Simulation summary

crystal  symmetry  system  functional  remark  specific surface energy [J m⁻²]  experimental value
(100) tetragonal Li2CdSiS4 surface  I-4  thickness t = 14.0 Å  PET-OMAD-S+D3(BJ) (machine-learned potential)  -  0.83  -
(001) tetragonal TaPt2 surface  I4/mmm  thickness t = 8.4 Å  LDA  -  2.76  -
(100) tetragonal Na2InGaSe4 surface  I-4  thickness t = 16.8 Å  PBEsol+D3(BJ)  doubtful: it includes the strain energy of another functional's geometry  0.61  -
(100) tetragonal SrPtCuAs2 surface  P4/nmm  thickness t = 6.5 Å  r2SCAN  -  0.87  -
(11-20) rhombohedral Al5P2As2Sb surface  R3m  thickness t = 6.0 Å  SevenNet-l3i5 (machine-learned potential)  -  0.69  -
(311) fcc Ag surface  -  thickness t = 15.9 Å  PET-OMat-S (machine-learned potential)  -  0.83  Ag (Fm-3m): mean surface energy = 1.14 J/m² (crystal-vapour)
ZrTa2N  P4/nmm  (100) surface, 4.9 Å film  HSE06  doubtful: it includes the strain energy of another functional's geometry  2.62  -
(100) monoclinic Ru4Ni3 surface  C2/m  thickness t = 8.5 Å  HSE06  doubtful: it includes the strain energy of another functional's geometry  3.03  -